- Al(CH3)2I adsorbed on Al-terminated Al3Ta(110): detailed balance with unit sticking on r2SCAN+rVV10//rev-vdW-DF2 (remark: the same calculation in rev-vdW-DF2 missed its lab check on binding energies; some starts fell apart, so it may be short-lived) base-10 logarithm of the desorption rate constant in s⁻¹ at 200 °C -0.1, base-10 logarithm of the desorption rate constant in s⁻¹ at 300 °C 3.0, base-10 logarithm of the desorption rate constant in s⁻¹ at 400 °C 5.2